Within r²SCAN+rVV10, ordered CdTe0.75Se0.25 (Pmm2) is found to have a mass per unit volume of 5.74 g cm⁻³, a decomposition energy (negative if stable) of 8 meV atom⁻¹ and an atomization energy per atom of 2.50 eV atom⁻¹.

Within r²SCAN+rVV10, WMoS4 (Pmma) (temperature: 300) is found to have a κL along the highest-κ direction at 300 K (r2SCAN, BTE) of 101.74 W/mK, a directionally averaged lattice thermal conductivity κl at 300 K for a monoisotopic composition (Peierls–Boltzmann equation, r2SCAN) of 67.35 W/mK, a 4ph scattering rate Γ_4ph normalised by the total rate for heat-carrying modes at 300 K (BTE with r2SCAN force constants) of 2.9 %, a Λ50 at 300 K (phonon BTE, r2SCAN) of 190.3 nm, a lattice contribution to the thermal conductivity along a at 300 K (Boltzmann transport, r2SCAN functional) of 3.09 W/mK and a lattice contribution to the thermal conductivity along b at 300 K (Boltzmann transport, r2SCAN meta-GGA) of 101.74 W/mK.

MoTc2Si (P4/mmm) (spin-orbit: if heavy) was studied in isotropic Eliashberg theory in r²SCAN, where its r2SCAN superconducting transition temperature from isotropic Eliashberg theory including any spin-orbit correction equals 1.0 K.

CuBeSi3 (P3m1) (no spin) was studied in r2SCAN, where its formation energy equals 0.0 eV atom⁻¹.

Within HSE06, Tl2Ga3Al3Te10 (R32) is found to have a computed smallest direct gap of 1.52 eV.

Li2CuVSe2S2 (P2) (temperature: 300) was studied in Boltzmann equation in r²SCAN, where its average lattice thermal conductivity at 300 K from the Boltzmann transport equation with r2SCAN equals 3.80 W/mK, its lowest directional κL at 300 K (r2SCAN) equals 2.21 W/mK, its maximum-to-minimum directional phonon thermal conductivity ratio at 300 K from the r²SCAN functional equals 3.1, its mean phonon Γ/ω (r2SCAN, 300 K) equals 2.4 % and its wave-like tunneling fraction of the lattice thermal conductivity at 300 K from the Boltzmann transport equation with r2SCAN equals 1.93 %.

Within r²SCAN, intrinsic part, bands filled at 300 K, HfWTe (P4/nmm) is found to have a r²SCAN intrinsic SHC for a spin current polarized along its flow direction of 299 ħ/e S/cm and a r2SCAN SHC of -259 ħ/e S/cm.

Within r²SCAN+rVV10, the (10-1) surface of LiAgTe6 (P1) (remark: may be polar) is found to have a γ_surf of 0.3 J/m².